crystal & space group & method & density [g/cm³] & cohesive energy [eV/atom] \\
\hline
LiSrWN3 & Pna21 & DFT-r2SCAN & 5.51 & 5.28 \\